First-principles data

The reaction MoO2Cl2 → MoO2Cl* + Cl* at a full inhibitor layer of aniline (bound by aniline → C6H6N* + ½ H2; 3.3 per nm²), less one molecule per cell, on clean Ru(10$\bar{1}$0) surface (0.92 nm² cell) was studied in optB88-vdW//r2SCAN+rVV10 (remark: not checked against measurements; from a constrained structure, not a true saddle; its electronic state is in doubt; r2SCAN+rVV10's magnetism here may be an artefact), where its transition-state energy (relative to the separated reactants) equals -1.64 eV and its activation barrier (from the adsorbed state) equals 0.54 eV.